{"formula": "CaZrBi2", "sg": "R-3m, no. 166", "case": "+2.4% uniaxial strain along [1-100], other dimensions held", "xc": "r2SCAN+SOC", "N(E) within ~0.2 eV of EF [states/eV per atom]": 0.266, "mean carrier speed at the Fermi energy [10⁵ m/s]": 5.019}